DFT results

When hexagonal LaZnSi (P-6m2) ((0001) in-plane biaxial strain of +3%) is calculated with hybrid DFT (HSE06), the calculated bandgap is 0.00 eV.
We ran r2SCAN+D4 on anticotunnite dilithium oxide (+1% uniaxial strain parallel to [010]) and found that its strain energy Es is 0.381 meV/atom and its uniaxial stress σ (positive in tension) is 1.614 GPa.
When hexagonal TiRuGa (P-62m) is calculated with HISS, the atomic volume is 14.4 Å³ per atom.
When rhombohedral SrS2O6 (strontium dithionate) (R3) is calculated with DFT (LDA), the atomic volume is 17.9 Å³ per atom.
We ran PET-OMat-S (machine-learned potential) on trigonal Zr2TiNbN4 (P3m1) and found that its frequency of the lowest Γ-point optical mode (negative values denote imaginary frequencies) is 93.67 cm-1.
We ran DFT (r2SCAN) on rhombohedral YSc2AlN4 (R-3m) ((10-10) in-plane biaxial strain of +1.6%) (remark: without LO-TO splitting) and found that its maximum zone-center phonon frequency (no LO-TO splitting) is 673 cm-1.
We ran r2SCAN+rVV10 on tetragonal CaZn2SiAs (I4mm) and found that its E_form is -0.39 eV atom⁻¹.
We ran rVV10 on alpha-diarsenic tritelluride and found that its frequency of the lowest Γ-point optical mode (negative values denote imaginary frequencies) is 38.26 cm-1.
We ran DFT-PBEsol on tetragonal AuCu3 (I4/mmm) and found that its room-temperature resistivity is 2.6 μΩ·cm. In the lab, AuCu3 (Pm-3m) shows a resistivity of 5.5 μΩ cm (equilibrium atomic order at 150 C; measurement temperature not clearly stated).
We ran v2-sregTM on triclinic In2SnSe5 (P1) and found that its me* is 0.22 mₑ.
When hexagonal SrCdOTe (P6_3mc) is calculated with HISS, the elastic tensor component C13 is 30.49 GPa, the elastic tensor component C33 is 66.50 GPa, the elastic tensor component C44 is 21.54 GPa, the Voigt-Reuss-Hill Poisson ratio ν_VRH is 0.299, the polycrystalline longitudinal sound velocity is 3.742 km s⁻¹ and the polycrystalline transverse sound velocity is 2.004 km s⁻¹.
When tetragonal CsNaMg2Bi2 (P4mm) is calculated with DFT-PBEsol, the atomic volume is 35.2 Å³ per atom.
When HfZrCo2Zn (C2) is calculated with PBEsol+DMFT, the maximum long-time d-shell magnetic moment in the paramagnetic phase is 0.150 Bohr magnetons, the largest equal-time local magnetic moment of any d shell is 1.419 Bohr magnetons and the mass enhancement factor is 1.192.
When rhombohedral Ga4Al3PAs6 (R3m) (+3% uniaxial strain parallel to [0001]) is calculated with SevenNet-0 (machine-learned potential), the atomic volume is 23.5 Å³ per atom.
When orthorhombic MgHgSe2 (Pmn2_1) is calculated with hybrid DFT (HSE06), the atomic volume is 25.7 Å³ per atom.
When monoclinic MgHgO2 (C2/c) is calculated with DD-RSH-CAM, the calculated lowest direct band-gap energy E_dir is 4.625 eV.
When cubic TiV3 (Fm-3m) is calculated with PET-MAD-S 1.6 (machine-learned potential), the frequency of the lowest Γ-point optical mode (negative values denote imaginary frequencies) is 174.9 cm-1.
When trigonal SnSi7 (P3m1) (biaxially strained by +3.6% in the (0001) plane, cell otherwise fixed) is calculated with DFT (LDA), the density of states N(E) averaged over approximately EF ± 0.2 eV is 0.092 states/eV per atom, the strain energy Es is 32.69 meV/atom and the average in-plane stress (tensile positive) is 6.369 GPa.
We ran DFT-PBEsol on ZrIrCoAl (F-43m) and found that its density of states N(E) averaged over approximately EF ± 0.2 eV is 0.378 states/eV per atom, its avg. Fermi velocity vF is 3.631 10⁵ m/s, its near-EF spin polarization is 59.33 %, its shear modulus (VRH average) is 76.45 GPa, its Young's modulus (Voigt–Reuss–Hill average) is 203.3 GPa and its elastic tensor component C11 is 271.9 GPa.
When tetragonal HgZnTe2 (I-42d) (at 3 GPa) is calculated with HISS, the atomic volume is 29.7 Å³ per atom.
We ran hybrid DFT (HSE06) on IrB2 (Pmmn) and found that its density of states N(E) averaged over approximately EF ± 0.2 eV is 0.216 states/eV per atom.
We ran DFT (LDA) on orthorhombic AlIn3O4Cl4 (Fmm2) and found that its directionally averaged hole effective mass (harmonic mean) is 1.473 mₑ and its InOCl–AlOCl mixing energy (Pmmn endmembers as reference) is 28.23 meV/atom.
We ran r2SCAN+rVV10 on AuAlS2 (P2/c) (+2.25% uniaxial strain along [001]) and found that its calculated bandgap is 1.00 eV.
We ran vdW-DF2 on rhombohedral CsBrCl2 (cesium bromodichloride) (R-3m) and found that its calculated lowest direct band-gap energy E_dir is 2.114 eV.